Computed values

Crystal; Space group; Theory; m_spin(Eu) [Bohr magnetons]
EuCdGeSe4; #40; BEEF-vdW; 6.88
EuF2; Fm-3m; r2SCAN+D3; 6.78
Li2EuGeS4; #121; PBE0; 6.92
EuIr2Si2; #139; rVV10; 6.61
BaEu2ZnO5; #62; r2SCAN+rVV10; 5.97
EuPd2Si2; #139; r2SCAN+D3; 6.70
Ba2EuSbO6; #225; DFT (LDA); 5.86
EuSe2; #140; rVV10; 6.65